## Pd4S (P-421c)
HSE03 results
calculated band gap: 0.00 eV

## SnHfO4 (I-4m2), (110) in-plane biaxial strain of -0.8%
r2SCAN meta-GGA results
remark: without LO-TO splitting
top optical phonon: 734 cm-1

## MgZn3S3Te (P3m1)
HSE06 hybrid DFT results
calculated band gap: 1.05 eV

## Sr4TeS3 (Pm-3m)
GGA-PBEsol results
longitudinal speed of sound in a polycrystal: 4.610 km/s
transverse speed of sound in a polycrystal: 2.712 km/s
elastic Debye temperature: 290.3 K

## AgAuCa (Imma), with the lattice vectors of CaRhAg
DFT-LDA results
calculated band gap: 0.00 eV

## ZrW3Ge2 (I4mm)
PET-MAD-S 1.6 (machine-learned potential) results
remark: doubtful: it relaxed to a cell whose proportions differ from the given one's by over 8%
elastic constant C11: 150.7 GPa
elastic constant C12: 225.0 GPa
elastic constant C13: 149.4 GPa
elastic constant C33: 350.2 GPa
elastic constant C44: 53.77 GPa

## half-Heusler FeVSb, uniaxial strain ∥ [001]: +1.5%
GW (G0W0@PBEsol) results
calculated smallest direct gap: 0.921 eV

## Hf3ZrV2N6 (P-6m2)
r2SCAN meta-GGA results
phonon-limited resistivity at 300 K: 110.7 μΩ cm

## SrBaLi2Sb2 (P-4m2)
GGA-PBEsol results
energy of formation: -0.79 eV/atom

## TlSbF4 (C2)
GGA-PBEsol results
elastic Debye temperature: 120.4 K

## Cu2Mg2Ca3As4 (P-3m1)
PBE0 results
volume: 21.4 Å³/atom

## AuPS2 (Cm), uniaxial strain ∥ [001]: +2.4%
HSE06+D3 results
longest distance from S to its first shell of neighbours: 2.104 Å
mean transverse strain: -0.680 %

## Pb2CdSeTe2 (I-4m2)
HSE06 hybrid DFT results
volume: 41.1 Å³/atom

## SrAg2GaGe (I4mm)
HSE06 hybrid DFT results
density of states within about 0.2 eV of the Fermi level: 0.326 states/eV per atom
shear modulus (Hill average): 29.22 GPa
Young's modulus (Hill average): 75.46 GPa
elastic constant C11: 113.7 GPa
elastic constant C12: 11.24 GPa
elastic constant C13: 49.80 GPa

## ordered Sn0.25Si0.75 (P3m1)
r2SCAN meta-GGA results
lattice constant a: 4.027 Å
lattice constant c: 6.693 Å
density: 3.586 g/cm³
mean distance to the nearest neighbour: 2.423 Å

## PbSn2Ca3Te6 (C2/m), (001) in-plane biaxial strain of +1%
HSE06 hybrid DFT results
volume: 33.3 Å³/atom

## RbYS2 (R3m)
GGA-PBEsol results
lowest optical phonon at the zone centre (negative if imaginary): 72.46 cm⁻¹
mean lattice thermal conductivity at 300 K: 3.941 W/(m K)
lattice thermal conductivity across the c axis at 300 K: 4.799 W/(m K)
lattice thermal conductivity along the c axis at 300 K: 2.226 W/(m K)
mean lattice thermal conductivity at 300 K with a single isotope of each element: 3.978 W/(m K)

## NbV6 (R-3)
r2SCAN meta-GGA results
density of states within about 0.2 eV of the Fermi level: 1.536 states/eV per atom

## Rb2Na2SeTe (P4mm)
r2SCAN meta-GGA results
mean electron mass: 0.26 m_e

## Al3PtTa2 (R-3m)
EAM (force field) results
remark: doubtful: it relaxed to a cell whose proportions differ from the given one's by over 8%
volume: 16.9 Å³/atom

## ordered Cd0.25Mg0.75Se (Pmm2)
r2SCAN meta-GGA results
static permittivity: 7.4

## BaLuO6I (P312), +3% biaxial strain in the (0001) plane
DD-r2SCANH+SOC results
calculated band gap: 5.63 eV

## Y4O (Pm-3m)
MACE-MPA-0 (machine-learned potential) results
volume: 24.8 Å³/atom

## In2B2N2SbAs (Cm)
PET-OMat-S (machine-learned potential) results
volume: 16.5 Å³/atom